DFT results

LAK on r2SCAN geometries gives an O atom (bonded to 1 Ga and 2 Zn; 3.30 Å from the defect) at interstitial H (charge -1; as H on metal; nearest metals Zn at 1.6 Å, In at 2.1 Å, Zn at 2.8 Å, In at 3.0 Å and Ga at 3.3 Å) in non-crystalline InGaZnO4 (remark: such values missed their lab check; a learned potential made the glass; usually not the lowest form at this charge) a quadrupole coupling C_Q of ¹⁷O of 2.96 MHz. transition-state theory on rev-vdW-DF2//r2SCAN+rVV10 predicts that SiH4 adsorbed on amorphous SiO2 with 4.1 OH/nm² (1.45 nm² cell, gas at 10 Pa) (remark: not checked against measurements; one patch of a glass that a learned potential made; the slab has a lower form) has a log10 of the equilibrium fractional coverage by the intact molecule, ignoring reactions (250 °C) of -7.6.